Calculations on SnSb<sub>2</sub>Te<sub>4</sub> in R-3m (temperature: 600, bands: hse06) with Boltzmann transport with scattering in proportion to the density of states (r²SCAN's bands fitted to HSE06's, with spin-orbit coupling) yield a Seebeck coefficient S at 600 K and zero doping for a scattering rate proportional to the density of states of 1 μV/K. Calculations on Sr<sub>2</sub>GeI<sub>2</sub> in C2/m (temperature: 600, bands: hse06) with Boltzmann transport with scattering in proportion to the density of states (r²SCAN's bands fitted to HSE06's, with spin-orbit coupling) yield a Seebeck coefficient S at 600 K and zero doping for a scattering rate proportional to the density of states of -406 μV/K.